DFT results

Crystal  Symmetry  Case  Theory  Remark  Gallium-69 contact hyperfine constant [MHz]  Axial hyperfine coupling constant b of ⁶⁹Ga (with A∥ = a + 2b) [MHz]
wurtzite GaN  P63mc  native N interstitial next to a substitutional Sc impurity at the Ga site (N(i)–Sc(Ga)), charge 0, spin 1/2, about C1 symmetry, nucleus: Ga with 4 N at 1.91 to 1.95 Å, 2.54 Å from the atom with the most spin  DD-PBE0 on HSE06 geometries  the isotropic part lacks core polarization  177  18.9
beta-Ga2O3  C2/m  substitutional Zn impurity at the Ga site next to a substitutional Hf impurity at the Ga site (Zn(Ga)–Hf(Ga)), charge +1, spin 1/2, on the Ga site with 4 O at a mean 1.84 Å and the Ga site with 6 O at a mean 2.00 Å, about C1 symmetry, nucleus: Ga with 4 O at 1.83 to 1.88 Å, 3.26 Å from the atom with the most spin  hybrid DFT (HSE06)  the isotropic part lacks core polarization  -30.3  0.49
zincblende GaAs  F-43m  substitutional Si impurity at the As site next to a Ga-on-As antisite (Si(As)–Ga(As)), charge +1, spin 1, about Cs symmetry, nucleus: Ga with 3 As at 2.43 to 2.46 Å and 1 Ga at 2.58 Å, 2.58 Å from the atom with the most spin  r2SCAN on HSE06 geometries  the ground state is unsure; the isotropic part lacks core polarization; in a test radical the isotropic part was over 25% off the all-electron value  40.8  21.6
zincblende GaP  F-43m  substitutional Te impurity at the P site next to a substitutional O impurity at the P site (Te(P)–O(P)), charge +1, spin 1/2, about C1 symmetry, nucleus: Ga with 4 P at 2.36 Å, 3.87 Å from the atom with the most spin, the higher in isotropic coupling's size of 2 such  r2SCAN on HSE06 geometries  this charge is never the stable one; the isotropic part lacks core polarization; in a test radical the isotropic part was over 25% off the all-electron value  110  5.33